Calculated properties

1. UCoSn5 [#123]: r2SCAN computed energy band gap 0.00 eV
2. Fe5Co2Pt [#160]: r2SCAN computed energy band gap 0.00 eV
3. UPd2Ga3 [#191]: HISS (remark: not the ground state) computed energy band gap 0.00 eV
4. Kr [#229], at 3 GPa: r²SCAN+D3(BJ) computed energy band gap 8.31 eV [measured: Kr (solid, Fm-3m) at ambient pressure: band gap = 11.6 eV (single crystal)]
5. C4H10Cl2N10Zn [C2/c], at 4 GPa: HISS computed energy band gap 6.34 eV
6. tetragonal scheelite BiVO4 [I41/a], -3% uniaxial strain along [001], other dimensions held: HSE06 computed energy band gap 3.25 eV
7. ScGe3O6H3 [#160], at 1.5 GPa: PBEsol computed energy band gap 1.69 eV
8. delafossite CuInO2 [#166]: B3PW91 computed energy band gap 2.08 eV
9. Fe4Ti3Si [#229], at 10 GPa: HSE06 computed energy band gap 0.00 eV
10. Zr2Hf2S7Se [#8], at 4 GPa: HSE12s computed energy band gap 0.88 eV
11. CaPbAg4Ge2S8 [#16]: HSE06 computed energy band gap 1.54 eV
12. Ga2Al2NP3 [#8]: HSE06 computed energy band gap 1.05 eV
13. BaSiS3 [C2/m]: HSE06 computed energy band gap 3.88 eV
14. In3Al5As3Sb5 [#160]: r²SCAN0+SOC computed energy band gap 1.02 eV
15. IrPt2PdSi4 [Pm], +1% biaxial strain in the (010) plane: PBEsol computed energy band gap 0.00 eV
16. TiCoNi2Ge2 [#99], on the lattice of TiPdNi2Ge2: PBEsol computed energy band gap 0.00 eV